[HSE] In6AlP6As (space group R3m, No. 160), neutral lithium interstitial defect, relative to the pure elements, supercell of 42 atoms (remark: doubtful: it includes the strain energy of another functional's geometry): defect formation energy = 0.50 eV
[GGA-PBEsol] Mn4Co3Ni (space group P4/mmm, No. 123), (110) surface plane, thickness t = 6.0 Å: net moment = 1.99 μB per atom
[HSE] CsB2TaO6 (space group Pmn2_1, No. 31), sulfur-for-oxygen substitution (site 1 of 4), 1/24 substitution (remark: doubtful): substitution energy = 3.28 eV
[r²SCAN] Sc2Cu3Ga (space group R-3m), Li substituting for Ga, 1 in 4: density of states within about 0.4 eV of the Fermi level = 0.690 states/eV per atom
[r²SCAN] Y2Pt2Sn (space group P4/mbm, No. 127), (100) surface plane, thickness t = 11.4 Å: surface energy = 1.43 J/m²
[GAM] Ir2PtCuAl8 (space group P422, No. 89), zinc-for-copper substitution, 1/4 substitution: density of states within about 0.4 eV of the Fermi level = 0.418 states/eV per atom
[r²SCAN] LaFeSi3 (space group I4mm, No. 107): lattice constant a = 4.166 Å, lattice constant c = 9.766 Å, density = 5.465 g/cm³, mean distance to the nearest neighbour = 2.421 Å, shortest distance between two atoms = 2.251 Å
[HSE] Sr2NbN3 (space group C2/c, No. 15), (001) surface plane, thickness t = 12.5 Å: calculated band gap = 2.79 eV